| formula | space group | theory | result |
|---|---|---|---|
| β-lithium orthophosphate | - | r2SCAN meta-GGA | high-frequency dielectric constant ε<sub>∞</sub> 2.44; frequency of the lowest-lying optical mode 164 cm-1; maximum phonon frequency ω<sub>max</sub> at Γ (with NAC) 1138 cm-1; 1/ε<sub>∞</sub> − 1/ε_0 0.222 |
| orthorhombic Rb<sub>3</sub>TaO<sub>4</sub> | Pmmn | r2SCAN meta-GGA | high-frequency dielectric constant ε<sub>∞</sub> 2.57; wavenumber of the lowest optical phonon at the Γ point -49 cm-1; maximum phonon frequency ω<sub>max</sub> at Γ (with NAC) 849 cm-1 |